Calculated properties

* Fd-3m Si_(1−x)Sb_x with x = 0.781% (3.9×10²⁰ substitutional Sb atoms per cm³), host at its undoped r2SCAN lattice constants, with an ordered array of neutral impurities: r²SCAN (remark: not checked against measurements) theoretical change in the band gap from the dopants' lattice strain alone 0.006 eV
* polar orthorhombic (Pca2_1) ZrO2, La on 12.5% of cation sites, Ce on 6.25% of cation sites, compensating O vacancies on 3.12% of O sites, zero stress, single Zr26La4Ce2O62 SQS, homogeneous polarization switching via the tetragonal phase: HSE06 on r2SCAN+rVV10 geometries (remark: not checked against measurements; the polar phase is strongly distorted; the reversed state isn't stable) barrier to reach the tetragonal phase 5.5 meV per formula unit
* EtOH adsorbed on Ge(100)-(2×1), with one Cl on each dimer atom, 0.78 intact molecules per nm²: HSE06-D3//r2SCAN+rVV10 (remark: not checked against measurements) adsorption energy (negative if bound) -0.35 eV
* gas-phase reaction Si(SH)4 → Si(SH)3 + SH: a collision-limit estimate on ωB97M(2)//PBE0-D3(BJ) (remark: not checked against measurements) log10 of an upper bound on the high-pressure rate constant in s⁻¹ (200 °C) -22.0, log10 of an upper bound on the high-pressure rate constant in s⁻¹ (300 °C) -15.0, log10 of an upper bound on the high-pressure rate constant in s⁻¹ (400 °C) -10.1
* OH-terminated α-cristobalite SiO2(101) bearing 4.9 single Si–OH groups per square nanometer, Mo atom (bonded to O and 4 Cl, and to O of the surface) of intact adsorbed MoOCl4, adsorption density 0.61 nm⁻²: PBEsol ΔSCF on r2SCAN+rVV10 geometries (remark: its lab check passed, but had no case like this; its calibration, in a metal, may not carry over; less sure, as electrons probably drifted into a level that the hole pulls down; functionals disagree widely; less sure for a transition metal in a compound) core-level Mo 3d5/2 binding energy (from the vacuum level of the adsorbate-free surface, calibrated to one measured line) 238.52 eV
* the aqueous cleavage of the Si-O bond of Si(OH)3-OAs(OH)2 (a cluster model of arsenic-doped oxide) by HF with H3O⁺, 3 further explicit waters, etchant at 1 mol/L, its parts already together, associative path: ωB97M-V/SMD//B3LYP-D4 (remark: this method missed its lab check; in ωB97M-V/SMD it lies below a neighboring minimum, so is no barrier from that side) Gibbs energy of the third transition state relative to the separated reactants (H transfer, 25 °C) 32.3 kJ/mol
* sapphire (Al2O3), interstitial hydrogen (H_i): HSE06 highest stable charge 1 e, lowest stable charge -1 e
* GaN (gallium nitride) (P63mc), B4 structure, fully relaxed (pure) shear in the (0001)[2-1-10] system: r²SCAN stiffness of the softest long-wavelength acoustic wave (at 28% shear strain) 18.1 GPa